Calculated properties

HfSiO4 (I41/amd), Sb on Hf's site, net spin 0 μB at charge -3 and 1 μB at charge -4 by r²SCAN (remark: one charge is never the lowest (negative U); such energies were too low in their lab check) → vertical photoionization energy (electron release from charge -4) 1.57 eV, vertical emission energy if radiative (hole capture at charge -4) 4.43 eV
a-InGaO (In:Ga = 1:2), Ga atom (bonded to 6 O at 1.95 to 2.05 Å), defect-free, melt-quenched sample 4 by LAK on r²SCAN geometries (remark: such values missed their lab check; a learned potential made the glass) → quadrupole coupling C_Q of ⁷¹Ga 10.1 MHz
InGaAs2, recoiling As atom, CuAu-ordered zinc blende structure, bonded to 2 Ga and 2 In, 144-atom cell at 0 K, kicked about 3° off [1-1-1], 66° from pointing at a bonded neighbour, on a line that passes 2.3 Å from the As atom 3.7 Å ahead, one trajectory after a recoil of 10.9 eV by r²SCAN molecular dynamics → kinetic energy of the struck atom (at 7.28 fs) 10.38 eV, kinetic energy of the struck atom (at 9.45 fs) 10.12 eV, kinetic energy of the struck atom (at 13.89 fs) 9.55 eV, kinetic energy of the struck atom (at 18.46 fs) 9.04 eV, kinetic energy of the struck atom (at 27.96 fs) 8.23 eV, kinetic energy of the struck atom (at 40.54 fs) 6.89 eV
Ti substituting for Al at the coincidence interface of Al3Sc(111) with Ti-terminated TiN(111), A = 0.87 nm² per solute, coincidence lattice of 1:4 surface meshes, azimuthal rotation 0°, TiN strained by -3.4% and -3.4% by r²SCAN (remark: this method missed its lab check; an idealized interface, with no sites tried inside the TiN; the conductor would break within itself first) → Rice-Wang change in the work of separation per solute atom (negative if embrittling) (solute on the Al3Sc fracture surface) 0.06 eV, change in the work of separation per area (solute on the Al3Sc fracture surface) 0.01 J/m²
rearranged form of bare monoclinic ZrO2(001), after replacing 0.9 O per nm² by 2 F each, reaction O(surface) + F2(g) → 2 F(surface) + 1/2 O2(g), 1.07 nm² cell by r²SCAN+rVV10 (remark: not checked against measurements; a rebuilt layer, which a real surface needn't reach) → mean reaction energy (from zero up to this coverage) -6.22 eV
W(110)-(2×1) with 0.5 ML of O in threefold hollow sites, surface W atom (bonded to 2 O and 10 W, and to O of the adsorbate; 1.1 Å below the adsorbate-free surface's top heavy atom) beside reacted HCOOH (split into CH2O (on W) and O (on W)), areal coverage of 0.88 per square nanometer by RPBE ΔSCF on r²SCAN+rVV10 geometries (remark: its lab check passed, but had no case like this; other products may be lower) → core-level W 4f7/2 binding energy (from the Fermi level, calibrated to one measured line) 32.03 eV, core-level W 4f7/2 binding-energy shift (relative to the substrate's own line) 0.64 eV
Ir(111), with a quarter layer of O in fcc hollows (2×2), band of the symmetric C-H stretch of CH2 bonded to C and Ir (one mode per cell) at the reacting site after the step Pt(MeCp)Me3 → C9H15Pt* + H* (Pt(MeCp)Me3 dissociates at a C-H bond of the ring's methyl), 1.0 nm² cell by r²SCAN+rVV10 (remark: not checked against measurements; the product may have lower forms) → infrared intensity (per cell, field normal to the surface) 0.9 km/mol
CH$_4$/Ge(110):H, with each top-layer Ge bonded to a single H, undissociated, 0.74 molecules/nm² by r²SCAN+rVV10 → deformation energy of the surface 0.00 eV, deformation energy of the adsorbate 0.00 eV, interaction energy of the deformed adsorbate and surface -0.10 eV, nonlocal dispersion term of the adsorption energy -0.07 eV, zero-point energy change on adsorption 0.02 eV, highest harmonic wavenumber of the adsorbate 3145 cm-1
ordered Hf$_{0.5}$Zr$_{0.5}$O$_2$ (Pc, No. 7), Y$_{\mathrm{Zr}}$–Y$_{\mathrm{Hf}}$ pair, atomically ordered alloy, global-minimum geometry for each charge state q by DD-r²SCAN (remark: not checked against measurements) → relaxation volume (charge 0) 17.7 Å³, slope of the formation energy with tensile biaxial strain in the (001) plane (charge 0) -275 meV/%, slope of the formation energy with tensile strain under uniaxial stress along [100] (charge 0) -15 meV/%
GaN(0001) partially Cl-terminated, 3 Cl to every 4 top-layer Ga, one impact of a neutral 25 eV Xe atom, incident at 0° to the surface normal, trajectory 1.42 Å from Cl (height 1.8 Å above the top) and 0.16 Å from Ga (depth 0.1 Å below the top), 0 K slab by r²SCAN molecular dynamics (remark: one trajectory, not a mean) → greatest recoil energy of any of the slab's Cl atoms 4.32 eV
HCOOH(a) → COOH(a) + H(a) on the Mo(321) surface with a preadsorbed bromine density of 6.3 atoms/nm², surface cell area 1.11 nm² by harmonic transition-state theory on RPBE//rev-vdW-DF2 → log10 of the backward rate constant in s⁻¹ (300 °C, per site at unit coverages) 4.3
gaseous CClI, name: chloroiodomethylene by binary-encounter-Bethe (BEB) theory on G0W0 levels//ωB97X-D3(BJ) (remark: not checked against measurements) → total electron-impact ionization cross section at 10 eV 0.0960 Å², total electron-impact ionization cross section at 12 eV 0.904 Å², total electron-impact ionization cross section at 15 eV 2.46 Å², total electron-impact ionization cross section at 20 eV 5.09 Å², total electron-impact ionization cross section at 30 eV 8.36 Å², total electron-impact ionization cross section at 50 eV 10.5 Å²
CH$_3$CH$_2$I* → CH$_2$CH$_2$I* + H* step on ruthenium(0001) carrying 3.1 preadsorbed N,N'-dimethylacetamidinate (Me-amd) ligands per nm², 1.59 nm² cell, Me-amd: N,N'-dimethylacetamidinate by harmonic transition-state theory on optB88-vdW//rev-vdW-DF2 (remark: the same calculation in rev-vdW-DF2 missed its lab check on clean surfaces' barriers; any barrier to entering the layer is left out; only an estimate, as no saddle converged; may be too fast, as any rise to the separated fragments isn't counted; a reactant or product has no intact minimum; further bonds break past the saddle) → log10 of the reaction probability per collision from the gas (300 °C, if the layer doesn't block it) -4.9
amorphous Ga-Zn oxide (Ga:Zn = 5:1), Zn atom (neighbours O at 1.92, 1.97, 2.03, 2.10 and 2.37 Å; nearest metal Zn at 3.00 Å; 4.25 Å from the defect) at an O vacancy with two H 3.8 and 4.0 Å away (charge +1; as unbonded H and H on metal; the missing O was bonded to 3 Ga; the metals nearest to the vacant site are Ga at 1.7 Å, Ga at 2.1 Å, Ga at 2.5 Å, Ga at 3.0 Å and Ga at 3.4 Å) by LAK on r²SCAN geometries (remark: a learned potential made the glass; the isotropic part lacks core polarization; this form is never the stable one in HSE06) → isotropic ⁶⁷Zn hyperfine coupling 6.0 MHz, principal ⁶⁷Zn hyperfine value (smallest in size) 5.3 MHz, principal ⁶⁷Zn hyperfine value (middle in size) 5.6 MHz, principal ⁶⁷Zn hyperfine value (largest in size) 7.1 MHz
cluster of 2 nickel atoms on hydroxylated monoclinic HfO$_2$($\bar{1}$11) with 2.3 terminal OH per nm² and 2.3 bridging OH per nm², non-reacted adsorption configuration by GGA-PBEsol (remark: the same calculation in r2SCAN+rVV10 missed its lab check; the heaped form may be barely stable, or a saddle) → energy of the heaped or upright form less the flat-lying form 1.56 eV
gaseous RuCl2(CO)2, name: dicarbonyldichlororuthenium by G0W0@ωB97X-D3(BJ)//ωB97X-D3(BJ) (remark: not checked against measurements) → binding energy of occupied level 13 (counted from the highest, with levels of like energy grouped) 24.2 eV, binding energy of occupied level 14 (counted from the highest, with levels of like energy grouped) 36.1 eV
α-cristobalite SiO2(101) with 4.9 single silanols per nm², band of the torsion of OH bonded to Si (one mode per cell) at the reacting site before the step O-MoCl4* + N2H4 → O-MoCl3(NHNH2)* + HCl (earlier: MoCl5 binds at O-H and loses Cl as HCl), 1.6 nm² cell by rev-vdW-DF2 (remark: such values missed their lab check in r2SCAN+rVV10) → harmonic wavenumber 486 cm-1
3C-carborundum, interstitial vanadium, in the energetically most favorable arrangement on its migration route by r²SCAN (remark: a rival form or path lies close; not checked against measurements) → lowest principal value of the elastic dipole (positive if it expands the crystal) (charge +2, Fermi level at the valence band top) 17.5 eV, middle principal value of the elastic dipole (positive if it expands the crystal) (charge +2, Fermi level at the valence band top) 21.7 eV, highest principal value of the elastic dipole (positive if it expands the crystal) (charge +2, Fermi level at the valence band top) 21.7 eV
a-GaZnO (Ga:Zn = 1:1), O atom (bonded to 1 Ga and 2 Zn; 3.17 Å from the defect) at interstitial H (charge +1; as a hydroxyl; nearest metals Ga at 2.4 Å, Zn at 2.4 Å, Ga at 3.0 Å, Zn at 3.1 Å and Zn at 3.5 Å) by r²SCAN (remark: such values missed their lab check; a learned potential made the glass) → quadrupole coupling C_Q of ¹⁷O 4.39 MHz, field-gradient asymmetry η 0.69
a bilayer of WSSe (Se-W-S from the bottom) on WSSe (S-W-Se from the bottom) sliding from AbA BcB to AbA CaC stacking, at -2% biaxial strain, sites lettered from the bottom, anions in capitals by r²SCAN+rVV10 (remark: not checked against measurements) → sliding barrier per area 1.332 meV/Å², peak interlayer shear stress 366 MPa, 2D elastic constant C11 of one layer 168.5 N/m, 2D elastic constant C12 of one layer 33.7 N/m
aluminium nitride, Zr$_{\mathrm{Al}}$–C$_{\mathrm{N}}$ pair, charge-state-specific ground-state geometry by DD-r²SCAN (remark: not checked against measurements) → relaxation volume (charge 0) 11.7 Å³, slope of the formation energy with tensile biaxial strain in the (001) plane (charge 0) -346 meV/%, slope of the formation energy with tensile strain under uniaxial stress along [100] (charge 0) -123 meV/%
a-GaZnO (Ga:Zn = 2:1), O atom (bonded to 4 Ga at 1.85 to 2.25 Å), defect-free, melt-quenched sample 4 by LAK on r²SCAN geometries (remark: such values missed their lab check; a learned potential made the glass; the sign means little, as η is near 1) → quadrupole coupling C_Q of ¹⁷O -2.31 MHz
disilicon dinitride oxide (Cmc2$_1$, No. 36), Sc$_{\mathrm{Si}}$, charge +1, spin 1, about C1 symmetry, nucleus: Si with 1 O at 1.59 Å and 3 N at 1.70 to 1.73 Å, 4.38 Å from the atom with the most spin by PBEsol on HSE06 geometries → net spin on the atom (in its Voronoi cell) -0.003 electrons
Si–Si cleavage step in silicon wet etching by aqueous OH⁻ with N(CH$_3$)$_4$⁺ (cluster model SiH$_2$(OH)-SiH$_3$), associative route in 1 M pre-associated etchant with 3 extra explicit solvent waters by PBE0-D3(BJ)/SMD//B3LYP-D4 (remark: this method missed its lab check) → Gibbs energy barrier at 25 °C (largest rise from the reactants or any minimum reached first) 58.7 kJ/mol, log10 of the Eyring rate per bond in s⁻¹ (25 °C, 1 mol/L of preassociated etchant) 2.5
CO adsorbed on GaAs(100)-(2×2), ending in As-S pairs, coverage 0.78 per nm², intact by ωB97M-V//r²SCAN+rVV10 (remark: not checked against measurements; a bond of the surface opens) → adsorption energy (negative if bound) 0.04 eV
In-Ga-Zn oxide (amorphous, 4:1:1 metal atomic ratio), Ga atom (bonded to 4 O; to 5 O without the defect; 2.64 Å from the defect) at interstitial H (charge +1; as a hydroxyl; nearest metals Ga at 2.3 Å, Ga at 2.6 Å, In at 2.7 Å, Zn at 3.2 Å and In at 3.2 Å) by r²SCAN (remark: such values missed their lab check; a learned potential made the glass) → quadrupole coupling C_Q of ⁷¹Ga 17.3 MHz, field-gradient asymmetry η 0.80
Bi (single atom) / free-standing pristine 1L 1T-ZrS$_2$ by RPBE on r²SCAN+rVV10 geometries (remark: the same calculation in r2SCAN+rVV10 missed its lab check; may not be converged) → binding energy (at its deepest site, against the free atom, positive if bound) 0.25 eV
unmodified nickel (111), ordered monolayer of the phosphonic acid C10H6F17O3P (R-PO(OH)2 → RPO3H* + ½ H2, R = 1H,1H,2H,2H-perfluorodecyl), packing density 2.4 molecules/nm², 1 per supercell by optB88-vdW on rev-vdW-DF2 geometries (remark: not checked against measurements; uncertain by about 0.2 μB) → change in the ferromagnetic slab's spin moment on coating 0.2 μB per molecule
O vacancy in amorphous In–Ga–Zn–O with a cation ratio In:Ga:Zn of 2:1:1, site average by HISS (remark: a learned potential made the glass; not checked against measurements; some of its traps are shallow in r2SCAN, and may ionise in a larger cell) → transition level below conduction band (+2/0) 0.01 eV
reactant complex of the gas-phase ligand exchange MoO2(acac)2 + SiH2I2 → MoO2(acac)I + SiH2IOC(CH3)(CHC(CH3)(O)), singlet; acac: acetylacetonate by ωB97X-D3(BJ) → entropy at 298 K and 1 bar relative to the separated reactants -173.7 J/(mol K), total Hirshfeld charge on the first reactant's atoms 0.07 e
reaction Al(N(CH3)2)Cl2* → Al(N(CH3)2)Cl* + Cl* on Al/Cu-terminated η2-CuAl(001) (axes b < c < a) by harmonic transition-state theory on rev-vdW-DF2 (remark: this method missed its lab check on barriers) → log10 of the forward rate constant in s⁻¹ (200 °C) 8.5, log10 of the forward rate constant in s⁻¹ (300 °C) 9.2, log10 of the forward rate constant in s⁻¹ (400 °C) 9.8, log10 of the backward rate constant in s⁻¹ (300 °C, per site at unit coverages) 8.9, log10 of the reaction probability per collision from the gas (300 °C) 0.0
clean AlAs(001) with a c(4×4)β surface reconstruction, reaction In(CH3)3(g) → In(CH3)2* + CH3* (dissociative adsorption) at the two atoms of one dimer (bare As and bare As), middle dimer in the block, 1.28 nm² in-plane cell by RPBE//r²SCAN+rVV10 (remark: r2SCAN+rVV10 missed its lab check on barriers; other bonds change too; the saddle covers only part of the step) → activation barrier (from the adsorbed state) 1.08 eV, transition-state energy (relative to the separated reactants) 1.30 eV